| crystal | symmetry | case | method | result | measured |
|---|---|---|---|---|---|
| monoclinic TiZrHf4N4O6 | Cm | at 2 gigapascals | DFT (PBEsol) | strong-absorption onset (α = 10 μm⁻¹) 2.622 eV; R at 589 nm 22.34 %; index of refraction n for 589 nm light 2.792; 589 nm extinction coefficient 0.000; index of refraction n for 193 nm light 2.348; 193 nm extinction coefficient 1.395 | - |
| tetragonal Ga2CuPSe2 | I-4m2 | keeping the CuGa2AsSe2 lattice | HSE12s | strong-absorption onset (α = 10 μm⁻¹) 2.417 eV; R at 589 nm 27.17 %; index of refraction n for 589 nm light 3.152; 589 nm extinction coefficient 0.267; index of refraction n for 193 nm light 2.692; 193 nm extinction coefficient 2.293 | - |
| thortveitite-type Sc2Ge2O7 | C2/m | at 12 gigapascals | r2SCAN meta-GGA | strong-absorption onset (α = 10 μm⁻¹) 5.822 eV; R at 589 nm 9.871 %; index of refraction n for 589 nm light 1.916; 589 nm extinction coefficient 0.000; 193 nm extinction coefficient 0.477 | Sc2Ge2O7 (C2/m) at ambient pressure: refractive index = 1.847 |
| α-Cu2BaSe2 | - | +3% (001) biaxial strain, out-of-plane dimension fixed | M06-HF | strong-absorption onset (α = 10 μm⁻¹) 7.399 eV; R at 589 nm 12.62 %; index of refraction n for 589 nm light 2.102; 589 nm extinction coefficient 0.000; index of refraction n for 193 nm light 2.492; 193 nm extinction coefficient 0.000 | - |
| RbCuSe | P63/mmc | - | r2SCAN meta-GGA | strong-absorption onset (α = 10 μm⁻¹) 2.738 eV; R at 589 nm 18.45 %; index of refraction n for 589 nm light 2.459; 589 nm extinction coefficient 0.311; index of refraction n for 193 nm light 2.142; 193 nm extinction coefficient 1.223 | - |
| monoclinic ordered Mo0.75W0.25O3 | Cm | - | rev-vdW-DF2 | strong-absorption onset (α = 10 μm⁻¹) 2.861 eV; R at 589 nm 23.64 %; index of refraction n for 589 nm light 2.893; 589 nm extinction coefficient 0.004; index of refraction n for 193 nm light 1.685; 193 nm extinction coefficient 1.075 | - |
| hexagonal ZnCdMgSe3 | P63mc | - | GW (G0W0@HSE06) | strong-absorption onset (α = 10 μm⁻¹) 3.940 eV; R at 589 nm 16.41 %; index of refraction n for 589 nm light 2.362; 589 nm extinction coefficient 0.000; index of refraction n for 193 nm light 2.476; 193 nm extinction coefficient 1.490 | - |
| BaZnO2 | P4/nmm | - | HSE06 hybrid DFT | strong-absorption onset (α = 10 μm⁻¹) 4.877 eV; R at 589 nm 11.17 %; index of refraction n for 589 nm light 2.004; 589 nm extinction coefficient 0.000; index of refraction n for 193 nm light 2.456; 193 nm extinction coefficient 0.461 | - |